First-principles data

formula  symmetry  system  theory  remark  substitution energy E_sub [eV]
monoclinic Ti7WC6N2  Pm  Pb substitutional on Ti (PbTi) (site 1 of 7), 1 in every 14 substituted  GGA-PBEsol  doubtful: two programs disagree under PBEsol  9.31
rhombohedral Zn3Si3WO12  R3  Ga substitutional on Zn (GaZn), 1 in every 6 substituted  OFR2  doubtful: it includes the strain energy of another functional's geometry  0.97
InGaS3  P61  Si substituting for Ga, 1 in 6  LDA  doubtful: it includes the strain energy of another functional's geometry  0.94
MoNi5  F-43m  Nb substituting for Mo, 1 in 4  SevenNet-l3i5 (machine-learned potential)  -  -1.09